Calculated properties

r2SCAN meta-GGA predicts that a neutral V_N center (next to 2 Mo and 4 W) in MoN2W (Pmm2, no. 25) (32-atom cell) has a density of states within about 0.4 eV of the Fermi level of 0.453 states/eV per atom.
DFT (PBEsol) predicts that a neutral V_O center in BiCuOTe (P4/nmm, no. 129) (32-atom cell) has a density of states within about 0.4 eV of the Fermi level of 0.160 states/eV per atom.
PBEsol+SOC predicts that C15b Laves phase Cu4MgSn has a density of states within about 0.4 eV of the Fermi level of 0.194 states/eV per atom.
r2SCAN meta-GGA gives vanadium (Im-3m, no. 229) a density of states within about 0.4 eV of the Fermi level of 1.575 states/eV per atom.
DFT (PBE) gives a Si_C center in CN2Zr3 (P-1, no. 2) (1 in 4) a density of states within about 0.4 eV of the Fermi level of 0.305 states/eV per atom.
DFT (PBE) gives AlAsLa6 (P4/mmm, no. 123) a density of states within about 0.4 eV of the Fermi level of 1.206 states/eV per atom.
DFT (PBEsol) predicts that Fe2MnNi5Pd4 (Pmm2, no. 25) has a density of states within about 0.4 eV of the Fermi level of 0.830 states/eV per atom, a spin polarisation near the Fermi level of -41.64 % and a largest spin moment on one atom of 3.436 μB.
RPBE gives a neutral H interstitial in La2Sb (I4/mmm) (30-atom cell) a density of states within about 0.4 eV of the Fermi level of 1.045 states/eV per atom.
r2SCAN meta-GGA predicts that a neutral V_Co center in CoPdTe4 (P2/m, no. 10) (24-atom cell) has a density of states within about 0.4 eV of the Fermi level of 0.410 states/eV per atom.
DFT (PBEsol) predicts that MoW2 (Fmmm, no. 69) has a density of states within about 0.4 eV of the Fermi level of 0.534 states/eV per atom.
DFT (PBEsol) gives a Hg_Al center in Cr3Si-type AlMo3 (1 in 8) a density of states within about 0.4 eV of the Fermi level of 0.446 states/eV per atom.
r2SCAN meta-GGA predicts that a neutral Pd-on-Ge antisite (next to 6 Ni and 2 Si) in PdNi7Ge4Si4 (Pm) (32-atom cell) has a density of states within about 0.4 eV of the Fermi level of 0.303 states/eV per atom.
DFT-LDA predicts that a Pb_Zr center in Hf3Mo2N6Zr (R3, no. 146) (1 in 4) has a density of states within about 0.4 eV of the Fermi level of 0.400 states/eV per atom.
DFT (PBE) gives BIr6NbSc (F-43m, no. 216) a density of states within about 0.4 eV of the Fermi level of 0.420 states/eV per atom.
DFT-LDA gives SnWO4 (I41md) a density of states within about 0.4 eV of the Fermi level of 0.497 states/eV per atom.
rev-vdW-DF2 gives a Cd_Ga center in GaGe2SbTe5 (P3m1, no. 156) (1 in 4) a density of states within about 0.4 eV of the Fermi level of 0.343 states/eV per atom.
DFT (PBEsol) gives an Au_Co center (site 2 of 4) in Co7Fe (P4/mmm, no. 123) (3.57% Au) a density of states within about 0.4 eV of the Fermi level of 1.151 states/eV per atom, a spin polarisation near the Fermi level of -53.36 %, a net spin moment of the cell of 53.18 μB and a largest spin moment on one atom of 2.540 μB.
DFT (PBEsol) predicts that a neutral V_Ta center in CrB-type tantalum monoboride (28-atom cell) has a density of states within about 0.4 eV of the Fermi level of 0.266 states/eV per atom.
MS2 predicts that an Y_Ca center in CrB-type calcium monosilicide (1 in 16) has a density of states within about 0.4 eV of the Fermi level of 0.386 states/eV per atom.
PBE+D3(BJ) gives a neutral V_Nb center in NbPtSSe3 (P3m1, no. 156) (24-atom cell) a density of states within about 0.4 eV of the Fermi level of 0.364 states/eV per atom.
DFT (PBEsol) predicts that a Ta_W center (site 2 of 3) in Al2C2TiW3 (P3m1, no. 156) (1 in 12) has a density of states within about 0.4 eV of the Fermi level of 0.444 states/eV per atom.
DFT-LDA predicts that a Ga_Sn center in Ge2SiSn (P3m1, no. 156) (1 in 9) has a density of states within about 0.4 eV of the Fermi level of 0.102 states/eV per atom.
revPBE gives V substituting for Hf in HfTi2N3 (I4/mmm) (1 in 5) a density of states within about 0.4 eV of the Fermi level of 0.423 states/eV per atom.
vdW-DF2 gives a neutral V_Si center (site 4 of 6) in NbSi8TaTi2 (Cm, no. 8) (24-atom cell) a density of states within about 0.4 eV of the Fermi level of 0.292 states/eV per atom.